First-principles data

According to hybrid DFT (HSE06), Ba₂B₆O₁₃H₄ (No. 4) has a ΔH_f of -2.37 eV/atom.

According to HSE06+D3, magnetite (Fe3O4) (Fd-3m) (remark: D3 may have made this false) has a ΔH_f of -1.76 eV/atom. Experimentally, it has a formation enthalpy of -1118 kJ/mol (magnetite, 298 K).

At the SCAN level, InF₃ (No. 167) shows a ΔH_f of -2.79 eV/atom. As measured, it has a formation enthalpy of -1189 kJ/mol.

At the RPBE level, MnB₄ (No. 14) shows a ΔH_f of -0.28 eV/atom.

According to optB88-vdW, K₂HgC₄N₄ (No. 227) has a ΔH_f of -0.02 eV/atom. In the lab, it shows a formation enthalpy of -32.2 kJ/mol.

At the DFT (PBEsol) level, BaCuTeF (P4/nmm) shows a ΔH_f of -1.94 eV/atom.

At the rVV10 level, In₂Li₂SiSe₆ (No. 9) shows a ΔH_f of -0.72 eV/atom.

At the SCAN level, Li₂SiO₃ (No. 36) shows a ΔH_f of -2.76 eV/atom. When it is measured, the formation enthalpy is -1648.1 kJ/mol (298 K).